Calculated properties

a (100)-oriented Pd<sub>13</sub>Sn<sub>2</sub> surface (P-1) (9.0 Å thin film) was studied in HSEsol (remark: doubtful: it includes the strain energy of another functional's geometry), where its surface energy equals 1.69 J/m².
The (110) surface of Fe2PtAu (P4/mmm) (3.8 Å film) was studied in PBEsol, where its surface energy equals 2.00 J/m².
Within PBEsol, a (010)-oriented Al<sub>5</sub>CuRh<sub>6</sub> surface (Cmmm) (18.8 Å thin film) is found to have a surface energy of 2.34 J/m².
a (010)-oriented CdSeTeZn surface (Cc) (8.6 Å thin film) was studied in r²SCAN, where its surface energy equals 0.32 J/m².
a (0001)-oriented rubidium hexachlorohafnate surface (R-3) (11.6 Å thin film) was studied in WC (remark: doubtful: it includes the strain energy of another functional's geometry), where its surface energy equals 0.04 J/m².
Within r²SCAN+D3(BJ)-ATM, a (110)-oriented O<sub>3</sub>SrTc surface (C2/m) (10.4 Å thin film) is found to have a surface energy of 0.99 J/m².
The (110) surface of HfTi4C5 (I4/mmm) (6.6 Å film) was studied in optB88-vdW (remark: doubtful: it includes the strain energy of another functional's geometry), where its surface energy equals 1.92 J/m².
a (001)-oriented InKS surface (Cmcm) (6.0 Å thin film) was studied in TM (remark: doubtful: it includes the strain energy of another functional's geometry), where its surface energy equals 0.28 J/m².